Simulation summary

With PBE+D3(BJ), we obtain for Sn2PtS5Se (P3m1, No. 156) (+1% uniaxial strain along [0001]) an elastic strain energy of 0.057 meV atom⁻¹ and a tension-positive uniaxial stress of 0.260 GPa.

Calculations on TaW2Mo2 (Fmm2, No. 42) (+2.25% shear strain between [001] and [100]) with PET-OMat-S (machine-learned potential) yield an elastic strain energy of 2.608 meV atom⁻¹ and a τ of 2.261 GPa.

Calculations on ordered Sn0.125Si0.875 (Pm, No. 6) (+0.5% biaxial strain in the (001) plane) with PET-OMat-S (machine-learned potential) yield an elastic strain energy of 0.587 meV atom⁻¹ and a direction-averaged in-plane stress σ_ip (positive for tension) of 0.849 GPa.

With EAM (force field), we obtain for L10 NiFe (P4/mmm, No. 123) (+1% biaxial strain in the (001) plane) an elastic strain energy of 0.750 meV atom⁻¹ and a direction-averaged in-plane stress σ_ip (positive for tension) of 0.988 GPa.

Calculations on TiTa2Al9 (Fmmm, No. 69) (+1.5% biaxial strain in the (001) plane) with PET-OMat-S (machine-learned potential) yield an elastic strain energy of 6.420 meV atom⁻¹ and a direction-averaged in-plane stress σ_ip (positive for tension) of 4.196 GPa.

With PBE+D3(BJ), we obtain for ordered In2S1.5Te1.5 (Cm, No. 8) (-3% biaxial strain in the (100) plane) an elastic strain energy of 13.66 meV atom⁻¹ and a direction-averaged in-plane stress σ_ip (positive for tension) of -2.731 GPa.

Calculations on Zr2AlN (P63/mmc, No. 194) (+2% biaxial strain in the (0001) plane, other dimensions held) with PET-MAD-S 1.6 (machine-learned potential) yield an elastic strain energy of 12.93 meV atom⁻¹ and a direction-averaged in-plane stress σ_ip (positive for tension) of 5.998 GPa.

With MACE-MPA-0 (machine-learned potential), we obtain for Bi2RuFeO6 (R3) (-1.6% uniaxial strain along [0001]) an elastic strain energy of 0.942 meV atom⁻¹ and a tension-positive uniaxial stress of -1.439 GPa.

Calculations on Sn2Ge3SiN8 (Cm, No. 8) (+1.5% biaxial strain in the (001) plane, other dimensions held) with PET-OMAD-S (machine-learned potential) yield an elastic strain energy of 7.740 meV atom⁻¹ and a direction-averaged in-plane stress σ_ip (positive for tension) of 7.335 GPa.

With PBE+D3(BJ), we obtain for cubic CsPbBr3 (Pm-3m) (-0.8% uniaxial strain along [111]) an elastic strain energy of 0.112 meV atom⁻¹ and a tension-positive uniaxial stress of -0.106 GPa.

With BLYP, we obtain for Ga4NPAs2 (I-4, No. 82) (+2% biaxial strain in the (001) plane, other dimensions held) an elastic strain energy of 7.494 meV atom⁻¹ and a direction-averaged in-plane stress σ_ip (positive for tension) of 2.767 GPa.

With MACE-MPA-0 (machine-learned potential), we obtain for ordered CdS0.25Se0.75 (Cm, No. 8) (+3% uniaxial strain along [010], other dimensions held) an elastic strain energy of 4.754 meV atom⁻¹ and a tension-positive uniaxial stress of 1.712 GPa.

With MACE-MPA-0 (machine-learned potential), we obtain for spinel magnesium thioaluminate (+1% biaxial strain in the (001) plane, other dimensions held) an elastic strain energy of 2.131 meV atom⁻¹ and a direction-averaged in-plane stress σ_ip (positive for tension) of 1.733 GPa.

Calculations on Na4Au2SbAs (Amm2, No. 38) (+0.75% biaxial strain in the (100) plane) with PET-OMAD-S (machine-learned potential) yield an elastic strain energy of 0.397 meV atom⁻¹ and a direction-averaged in-plane stress σ_ip (positive for tension) of 0.365 GPa.

Calculations on Ag9InSn2 (P-6m2, No. 187) (+2.4% biaxial strain in the (11-20) plane) with PET-OMat-S (machine-learned potential) yield an elastic strain energy of 5.629 meV atom⁻¹ and a direction-averaged in-plane stress σ_ip (positive for tension) of 1.981 GPa.

Calculations on L11 CoPt (-1.5% uniaxial strain along [0001]) with SevenNet-0 (machine-learned potential) yield an elastic strain energy of 2.405 meV atom⁻¹ and a tension-positive uniaxial stress of -3.700 GPa.

Calculations on Zr4CN2 (I4/mmm, No. 139) (+1% uniaxial strain along [110]) with PET-OMat-S (machine-learned potential) yield an elastic strain energy of 1.113 meV atom⁻¹ and a tension-positive uniaxial stress of 2.467 GPa.

With PBE+D3(BJ), we obtain for HfZr3S2Se6 (Pm, No. 6) (+1.5% uniaxial strain along [010]) an elastic strain energy of 1.820 meV atom⁻¹ and a tension-positive uniaxial stress of 1.651 GPa.

Calculations on CaSnPbCl6 (P312, No. 149) (+2.4% biaxial strain in the (0001) plane) with PET-OMat-S (machine-learned potential) yield an elastic strain energy of 3.582 meV atom⁻¹ and a direction-averaged in-plane stress σ_ip (positive for tension) of 0.767 GPa.

Calculations on delta-titanium nitride (+3% biaxial strain in the (110) plane, other dimensions held) with MACE-MPA-0 (machine-learned potential) yield an elastic strain energy of 29.64 meV atom⁻¹ and a direction-averaged in-plane stress σ_ip (positive for tension) of 15.72 GPa.

Calculations on HgZnSSe (P3m1) (-0.8% biaxial strain in the (0001) plane) with Stillinger-Weber (force field) yield an elastic strain energy of 1.093 meV atom⁻¹ and a direction-averaged in-plane stress σ_ip (positive for tension) of -0.913 GPa.

With r²SCAN, we obtain for TiWO5 (Amm2, No. 38) (+2.4% biaxial strain in the (001) plane, other dimensions held) an elastic strain energy of 25.97 meV atom⁻¹ and a direction-averaged in-plane stress σ_ip (positive for tension) of 12.95 GPa.

With GGA-PBE, we obtain for TaCuS2 (P63mc) (+3% biaxial strain in the (0001) plane, other dimensions held) an elastic strain energy of 21.58 meV atom⁻¹ and a direction-averaged in-plane stress σ_ip (positive for tension) of 6.737 GPa.

With rev-vdW-DF2, we obtain for PtPdSe3S (P21, No. 4) (-3% uniaxial strain along [010]) an elastic strain energy of 7.336 meV atom⁻¹ and a tension-positive uniaxial stress of -3.466 GPa.

Calculations on cadmium indium selenide (CdIn2Se4) (I-42m, No. 121) (+1.2% biaxial strain in the (001) plane) with MACE-MPA-0 (machine-learned potential) yield an elastic strain energy of 1.076 meV atom⁻¹ and a direction-averaged in-plane stress σ_ip (positive for tension) of 0.467 GPa.

With MACE-MPA-0 (machine-learned potential), we obtain for thorium hexaboride (ThB6) (Pm-3m, No. 221) (-1.6% biaxial strain in the (001) plane) an elastic strain energy of 8.043 meV atom⁻¹ and a direction-averaged in-plane stress σ_ip (positive for tension) of -8.497 GPa.

With GGA-PBEsol, we obtain for NaBaCeAsO6 (F-43m, No. 216) (-1.5% biaxial strain in the (001) plane) an elastic strain energy of 6.875 meV atom⁻¹ and a direction-averaged in-plane stress σ_ip (positive for tension) of -5.294 GPa.

With WC, we obtain for ordered Ga0.25Al0.75N (P-43m, No. 215) (+2% biaxial strain in the (001) plane, other dimensions held) an elastic strain energy of 10.89 meV atom⁻¹ and a direction-averaged in-plane stress σ_ip (positive for tension) of 8.077 GPa.

With SevenNet-l3i5 (machine-learned potential), we obtain for ZrWAl6 (C2/m) (+1% biaxial strain in the (001) plane) an elastic strain energy of 1.208 meV atom⁻¹ and a direction-averaged in-plane stress σ_ip (positive for tension) of 1.201 GPa.

With PET-MAD-S 1.6 (machine-learned potential), we obtain for ordered Ga0.5Al0.5Sb (Cm, No. 8) (+1.6% biaxial strain in the (001) plane) an elastic strain energy of 4.187 meV atom⁻¹ and a direction-averaged in-plane stress σ_ip (positive for tension) of 1.450 GPa.

With REBO (force field), we obtain for a freestanding sheet of molybdenum disulfide (MoS2) (-1.6% biaxial strain in its plane) an elastic strain energy of 9.421 meV atom⁻¹ and an avg. in-plane σ_2D (tension > 0) of -3.387 N/m.

With GGA-PBEsol, we obtain for K5CuSe3 (P-62m, No. 189) (+1.5% biaxial strain in the (0001) plane) an elastic strain energy of 2.173 meV atom⁻¹ and a direction-averaged in-plane stress σ_ip (positive for tension) of 0.688 GPa.